Ta₂₂TlGa₅SnC₁₆ (space group P3m1) | r2SCAN meta-GGA | minimum plasma frequency over all directions 0.82 eV | free-carrier plasma frequency along the direction where it is highest 3.38 eV | unscreened plasma frequency along a 3.38 eV | intraband plasma frequency for b-axis polarisation 3.38 eV | plasma frequency ω_p along c 0.82 eV | √⟨v_F²⟩ 3.88 10⁵ m/s
Hf₄Zr₈C₈S₅ (space group R3m) | r2SCAN meta-GGA | minimum plasma frequency over all directions 0.39 eV | free-carrier plasma frequency along the direction where it is highest 2.53 eV | unscreened plasma frequency along a 2.53 eV | intraband plasma frequency for b-axis polarisation 2.53 eV | plasma frequency ω_p along c 0.39 eV | √⟨v_F²⟩ 2.73 10⁵ m/s